First-principles data

When BaIn₂O₄ (I4/mmm, No. 139) is calculated with TASK, the conduction-band effective mass is 0.35 mₑ.

When carbon ditelluride (P4₂/mnm, No. 136) is calculated with DFT-LDA (remark: doubtful), the conduction-band effective mass is 0.98 mₑ.

When La₄SnPbO₁₀ (P2/m, No. 10) is calculated with r2SCAN+rVV10, the conduction-band effective mass is 0.46 mₑ.

When Sr₃Y₄O₉ (R3, No. 146) is calculated with GGA-PBEsol, the conduction-band effective mass is 0.43 mₑ.

We ran r2SCAN meta-GGA on Sr₂Ag₂Bi₂Se₃S₃ (Pm, No. 6) and found that its conduction-band effective mass is 0.32 mₑ.

We ran r2SCAN meta-GGA on Sr3As2O8 (R-3m) (on the lattice of Sr3Nb2O8) and found that its conduction-band effective mass is 0.40 mₑ.

We ran GGA-PBEsol on ZnSnS3 (R-3) and found that its conduction-band effective mass is 0.14 mₑ.

We ran r2SCAN+rVV10 on stannous oxide (Pca2₁, No. 29) and found that its conduction-band effective mass is 0.48 mₑ.

When Ge2H12B2N2 (P21/c) is calculated with rSCAN, the conduction-band effective mass is 0.71 mₑ.

When BaSCl (C2/m) is calculated with HSE06 hybrid DFT, the conduction-band effective mass is 0.71 mₑ.

When InGa₆N₇ (R3m, No. 160) is calculated with GGA-PBEsol, the conduction-band effective mass is 0.13 mₑ.

We ran HLE17 on BiNSe₂F₆ (Cmmm, No. 65) (remark: doubtful) and found that its conduction-band effective mass is 4.14 mₑ.

When ZrSnS₂Se₂ (Cm, No. 8) is calculated with r2SCAN meta-GGA (remark: doubtful: the gap is so narrow that the bands may be inverted), the conduction-band effective mass is 0.46 mₑ.

We ran GGA-PBEsol on K₂YBiS₄ (P2/m, No. 10) and found that its conduction-band effective mass is 0.40 mₑ.

We ran GGA-PBEsol on B₂Al₃N₄P (I4̄m2, No. 119) and found that its conduction-band effective mass is 0.39 mₑ.

When TlPbI3 (Cmcm) is calculated with AM05, the conduction-band effective mass is 0.33 mₑ.